First-principles data

- LaCo2As2 [I4/mmm], (001) surface, ending in half a plane of La over As: DFT (r2SCAN) outward relaxation of surface La atoms relative to the slab center -0.43 Å